DFT results

Task: estimate the HSE06+D3 result for PoBiBr (P3m1) (uniaxial strain ε = +1% along [11-20]).
Answer: mean transverse strain -0.223 %

Task: estimate the r2SCAN result for Hf3CoNi2Si3 (P3m1) (uniaxial strain ε = +3% along [0001]).
Answer: mean transverse strain -0.939 %